Calculated properties

α-cristobalite SiO₂(101) surface with a coverage of 4.9 Cl/nm², etch step (*O)3SiCl + HCl(g) → (*O)2SiCl2 + *OH (HCl breaking the Si-O back bond), periodic slab with a lateral area of 1.63 nm²; transition-state theory on r2SCAN+rVV10 (remark: this method missed its lab check on barriers); log10 of the rate of passage through the TS in s⁻¹ per free site from the gas-phase reactant at 1 Torr and 25 °C: -23.8; log10 of the rate of passage through the TS in s⁻¹ per free site from the gas-phase reactant at 1 Torr and 250 °C: -12.7; log10 of the rate of passage through the TS in s⁻¹ per free site from the gas-phase reactant at 1 Torr and 600 °C: -6.8; log base 10 of the per-second reaction rate constant of the adsorbed species at 25 °C: -17.5; log base 10 of the per-second reaction rate constant of the adsorbed species at 250 °C: -5.4